Simulation summary

LAK + Boltzmann transport with a constant mean free path run on Ba2Mg17 intermetallic (R-3m), r²SCAN geometry (remark: the same calculation in r2SCAN missed its lab check) finished: single-band carrier concentration at 295 K from the absolute value of the mean RH = 1.70 ×10²² cm⁻³, μH(295 K) per nm of mean free path = 1.67 cm²/(V s)
rev-vdW-DF2 run on reaction Mo(CH3)Cl4* + H* → MoCl4* + CH4* on the Mo(321) surface (remark: this method puts whole depositions too far uphill) finished: energy of reaction with all species adsorbed separately = -0.23 eV
TASK run on substitutional Al on an In site near the amorphous Al2O3/amorphous In3GaZn2O8 interface, 2.3 Å from interface 1 on the amorphous In3GaZn2O8 side (remark: one site in one model; shallow levels aren't counted) finished: charge state stable throughout the band gap of amorphous In3GaZn2O8 = 0.00 e
hybrid DFT (HSE06) run on a Si dangling bond (backed by two O and one Si) near the interface of SiO2 on Si(001) (model 2), 0.9 Å into the amorphous SiO2 from interface 1, Fermi level at the VBM of Si, against H2 molecules (remark: one site in one model; the defect moves or rebonds away from this site; not checked against measurements) finished: defect formation energy at charge +1, measured from the H-passivated configuration of the site = -0.29 eV
scalar-relativistic LDA run on V–Au pair (neutral atoms, isolated), lowest-lying state found, central collision (b = 0), energy in the centre-of-mass frame (remark: not checked against measurements) finished: distance of closest approach at 1 eV = 1.775 Å, distance of closest approach at 3 eV = 1.700 Å, distance of closest approach at 10 eV = 1.543 Å, distance of closest approach at 30 eV = 1.339 Å, distance of closest approach at 100 eV = 1.087 Å, distance of closest approach at 300 eV = 0.863 Å
LAK run on oxygen vacancy in a metal-insulator-metal structure with amorphous Al2O3 and Mo(110) electrodes, in a-Al2O3, 8.9 Å from the outermost atomic plane of the electrode at interface 1, coordinated by 3 Al, 8.9×10¹³ cm⁻² (remark: one site in one model; not checked against measurements) finished: formation energy at the Fermi energy of the electrode, using the O2 molecule as the chemical potential reference = 6.71 eV, E_scav(O), this site → interstitial in the electrode interior (negative = exothermic) = 6.04 eV, segregation energy of this site's O to the nearer interface (negative = segregation favored) = 2.32 eV
a collision-limit estimate on ωB97M-V//PBE0-D3(BJ) run on gas-phase reaction ScCl2(OH) → ScCl2 + OH (remark: not checked against measurements) finished: maximum possible log10 k∞ at 200 °C, k∞ in s⁻¹ = -40.9, maximum possible log10 k∞ at 300 °C, k∞ in s⁻¹ = -30.7, maximum possible log10 k∞ at 400 °C, k∞ in s⁻¹ = -23.6
r²SCAN ΔSCF run on zincblende GaAs (F-43m), F replacing As, charge 0, atom: Ga with 4 As at 2.43 to 2.47 Å, 4.8 Å from the defect (remark: such values missed their lab check, which had only other elements; one k-point can split like atoms by about 0.3 eV) finished: Ga 2p XPS chemical shift relative to the defect-free host = -0.14 eV, Ga 2p BE shift due to initial-state effects, relative to the perfect lattice = -0.13 eV, ΔEB(Ga 2p) due to final-state effects (vs. the pristine host) = -0.01 eV
r²SCAN-D4/SMD//B3LYP-D4 with no outer waters and a literature proton hydration energy run on acid–base equilibrium C7H4NO4⁻ ⇌ H⁺ + C7H3NO4²⁻ in aqueous medium, ligand, in any protonation state: dipicolinate (remark: the same calculation in ωB97M-V/SMD missed its lab check; the method's mean absolute error on like measurements is 3.4 log units) finished: pK_a at 25 °C = 11.5
ωB97X-D3(BJ) run on gaseous ZrI3⁺, singlet, cation of: zirconium triiodide finished: Hirshfeld charge on Zr = 0.71 e, partial charge per I atom (Hirshfeld) = 0.10 e
harmonic transition-state theory on r²SCAN+rVV10//rev-vdW-DF2 run on reaction Ta(N(CH3)2)(NH2)* + H* → Ta(NH2)* + HN(CH3)2* on N-terminated ε-TaN(10-11) (remark: the same calculation in rev-vdW-DF2 missed its lab check on barriers) finished: log10 of the forward rate coefficient in s⁻¹ per surface site at 200 °C, for unit coverages of the reactants = -12.7, log10 of the forward rate coefficient in s⁻¹ per surface site at 300 °C, for unit coverages of the reactants = -8.2, log10 of the forward rate coefficient in s⁻¹ per surface site at 400 °C, for unit coverages of the reactants = -5.0, log10 of the reverse rate constant in s⁻¹ at 300 °C, per site at unit coverages = 2.0
PBE0-D3(BJ) run on gaseous SeH(NHMe) finished: d_Se-H (central atom-ligand bond) = 1.484 Å, d_Se-N (central atom-ligand bond) = 1.837 Å, IAO atomic charge at the Se center = 0.15 e, QTAIM charge on the central Se = 0.45 e
HSE06-D3(BJ)//r²SCAN+rVV10 run on (2×1)-reconstructed Si(001) slab with the remaining surface sites capped by H atoms, reaction SnCl2(g) → SnCl2* (addition to dangling bonds; the Sn atom bridges the two sites) at the two atoms of one dimer (bare Ge and bare Ge), in-plane supercell area of 2.36 nm² (remark: its k-points omit Γ, so the gap may be too wide) finished: calculated thin-slab band gap including surface states before the reaction = 1.64 eV, energy of the slab's highest occupied state with respect to vacuum prior to reaction = -5.48 eV, lowest unoccupied eigenvalue of the slab prior to the step (E_vac = 0) = -3.84 eV, calculated band gap of the thin slab with adsorbed products (surface states included) = 2.32 eV
DFT (PBEsol) run on a 6-atom Al cluster on Ta(110), unreacted with the surface (remark: the same calculation in r2SCAN+rVV10 missed its lab check) finished: energy of the heaped or upright form less the flat-lying form = 0.37 eV
TASK run on near-interfacial V_O defect containing 2 added H atoms, a-Al2O3 on a-InGaZnO4, 1.5 Å from interface 1 on the amorphous InGaZnO4 side (remark: one site in one model; one charge is only metastable; the glass itself may hold the carrier; the passivant doesn't stay bonded at the defect; includes a wider rearrangement of the stack; the same calculation in HSE06 missed its lab check) finished: +4/+3 CTL referenced to the VBM of amorphous InGaZnO4 = 3.14 eV
LAK on r²SCAN geometries run on amorphous InGaZnO4 of low density (5.53 g/cm³), In atom (bonded to 6 O; to 5 O without the defect; 2.61 Å from the defect) at interstitial H (charge +1; as a hydroxyl; nearest metals In at 2.5 Å, Zn at 2.6 Å, In at 2.6 Å, Zn at 2.7 Å and Ga at 2.9 Å) (remark: such values missed their lab check, which had only other elements; a learned potential made the glass; includes a lasting rearrangement of the glass) finished: ¹¹⁵In NMR quadrupolar coupling parameter C_Q = 184 MHz